First-principles data

At the r²SCAN+U and PBEsol+U level, Ni2Te3O8 in C2/c shows a highest polar LO phonon frequency of 758 cm^-1. According to r²SCAN, InSrAsO in P63mc, #186 has a highest polar LO phonon frequency of 558 cm^-1. At the r²SCAN level, Sc2Ba3O5Se in P4/mmm, #123 shows a highest polar LO phonon frequency of 778 cm^-1. At the r²SCAN+U and HSE06 level, CrAlSc2O6 in R3, #146 shows a highest polar LO phonon frequency of 785 cm^-1. At the r²SCAN level, Na2P2S6 in P21/m shows a highest polar LO phonon frequency of 693 cm^-1. At the r²SCAN level, Al2SiSe in I-42d, #122 shows a highest polar LO phonon frequency of 496 cm^-1. At the r²SCAN level, K2NiF4-type SnSr2O4 in I4/mmm, #139 shows a highest polar LO phonon frequency of 775 cm^-1. At the r²SCAN level, LiGaSe2O6 in I-42d, #122 shows a highest polar LO phonon frequency of 856 cm^-1. At the r²SCAN and r²SCAN+rVV10 level, Sb2AsS2 in C2/m, #12 shows a highest polar LO phonon frequency of 343 cm^-1. According to r²SCAN, Co2ZnSe4 in Fd-3m, #227 has a highest polar LO phonon frequency of 304 cm^-1. According to r²SCAN, half-Heusler BiNiY has a highest polar LO phonon frequency of 192 cm^-1. At the r²SCAN level, La3SiN4F in Pnma, #62 shows a highest polar LO phonon frequency of 899 cm^-1. At the r²SCAN+U and HSE06 level, HfPtMnO6 in P42nm, #102 shows a highest polar LO phonon frequency of 781 cm^-1. According to r²SCAN, LiP in P21/c, #14 has a highest polar LO phonon frequency of 432 cm^-1. According to r²SCAN, BiBaO2Cl in Cmcm, #63 has a highest polar LO phonon frequency of 583 cm^-1. According to r²SCAN, Sr2PtHfO6 in C2/m has a highest polar LO phonon frequency of 764 cm^-1. At the r²SCAN level, CuBeGaSe3 in Cm shows a highest polar LO phonon frequency of 532 cm^-1. According to r²SCAN, Ni3Nb2S8 in Pbam, #55 has a highest polar LO phonon frequency of 425 cm^-1. At the r²SCAN level, LiSr4Si4N8F in P4nc shows a highest polar LO phonon frequency of 1116 cm^-1. At the r²SCAN level, InLiSi2O6 in C2/c, #15 shows a highest polar LO phonon frequency of 1155 cm^-1. At the r²SCAN and r²SCAN+rVV10 level, Sr3AsN in Imma, #74 shows a highest polar LO phonon frequency of 427 cm^-1. According to r²SCAN, Ti3PdSr4O12 in P-1, #2 has a highest polar LO phonon frequency of 760 cm^-1. At the r²SCAN level, GaZn2PN4 in I-4, #82 shows a highest polar LO phonon frequency of 971 cm^-1. According to r²SCAN, Ba4SrO5 in I4/m has a highest polar LO phonon frequency of 421 cm^-1.